Computed values

r²SCAN+rVV10 gives Ag2Ga2TeSe3 (C2) a mass density of 5.79 g/cm^3, an energy above the convex hull of competing phases of 12 meV/atom and a cohesive energy of 3.33 eV/atom. r²SCAN+rVV10 predicts that vanadium dioxyfluoride (VO2F) (Pcca, #54) has a mass density of 3.01 g/cm^3, an energy above the convex hull of competing phases of 24 meV/atom and a cohesive energy of 5.53 eV/atom. r²SCAN predicts that CsSc4SnO2Te2 (P-3m1, #164) has a mass density of 5.68 g/cm^3, an energy above the convex hull of competing phases of 490 meV/atom, a cohesive energy of 4.60 eV/atom and an electronic DOS g(EF) of 0.59 per eV per atom. r²SCAN gives CsBa3Nb4O13 (P4/mmm, #123) a mass density of 5.83 g/cm^3, an energy above the convex hull of competing phases of -7 meV/atom, a cohesive energy of 6.38 eV/atom and an electronic DOS g(EF) of 0.14 per eV per atom. r²SCAN gives Tc3FeAl8 (P4/mmm) a mass density of 5.59 g/cm^3, an energy above the convex hull of competing phases of 84 meV/atom, a cohesive energy of 4.74 eV/atom and an electronic DOS g(EF) of 0.52 per eV per atom. r²SCAN gives CeTi7O16 (Cm, #8) a mass density of 4.19 g/cm^3, an energy above the convex hull of competing phases of 43 meV/atom and a cohesive energy of 6.76 eV/atom. r²SCAN+rVV10 predicts that In2TeSe4 (I4/m, #87) has a mass density of 5.61 g/cm^3, an energy above the convex hull of competing phases of -2 meV/atom and a cohesive energy of 3.15 eV/atom. r²SCAN gives Cs2Mg2(SO4)3 (P2_13, #198) a mass density of 3.81 g/cm^3, an energy above the convex hull of competing phases of -20 meV/atom and a cohesive energy of 4.63 eV/atom.